DFT results

As measured, InGaO3 (β-Ga2O3 type, C2/m) at ambient pressure has a band gap of 3.3 eV (approximate).
Q: What does HSE06@PBE give for InGaO3 (space group C2/m) (under an applied pressure of 2 GPa)?
A: The theoretical E_g^dir is 3.099 eV.

Q: What does GGA-PBEsol give for Zn3CdF8 (space group C2/m)?
A: The formation energy from the elements is -2.25 eV per atom.